DFT results

| crystal | case | method | remark | result |
|---|---|---|---|---|
| interstitial phosphorus impurity just beneath the (100) face of palladium | 1.6 P atoms/nm², most stable site 2.15 to 4.3 Å deep | RPBE on rescaled rev-vdW-DF2 geometries | the same calculation in rev-vdW-DF2 missed its lab check on pure metals | absorption energy of P relative to PH₃(g) − 3/2 H₂(g) (negative = exothermic) -1.26 eV; energy with respect to surface-adsorbed P 1.21 eV |
| atomic hydrogen occupying a subsurface interstice of aluminum/ruthenium-terminated RuAl(110) | 1.3 H atoms/nm², most stable site up to 2.15 Å deep | rev-vdW-DF2 | this method missed its lab check on pure metals | ΔE_abs for ½ H₂(g) → H(abs) (exothermic negative) 0.34 eV; energy with respect to surface-adsorbed H 1.01 eV |
| interstitial hydrogen impurity just beneath the (110) face of rhodium | 1.6 H atoms/nm², most stable site 2.15 to 4.3 Å deep | RPBE on rescaled rev-vdW-DF2 geometries | - | ΔE_abs for ½ H₂(g) → H(abs) (exothermic negative) 0.42 eV |
| subsurface interstitial Cl under the stepped Ru(10-15) surface | 1.0 Cl atoms/nm², most stable site 2.15 to 4.3 Å deep | BEEF-vdW on rescaled rev-vdW-DF2 geometries | the same calculation in rev-vdW-DF2 missed its lab check on pure metals; metastable, as a structure with a displaced host atom lies over 1 eV lower | absorption energy of chlorine with respect to gaseous HCl minus half a molecule of H₂ (negative values are exothermic) 7.00 eV; energy with respect to surface-adsorbed Cl 8.82 eV |
| subsurface interstitial H under the Mo(100) surface | 1.3 H atoms/nm², most stable site up to 2.15 Å deep | rev-vdW-DF2 | this method missed its lab check on pure metals | ΔE_abs for ½ H₂(g) → H(abs) (exothermic negative) 0.49 eV; energy with respect to surface-adsorbed H 1.22 eV |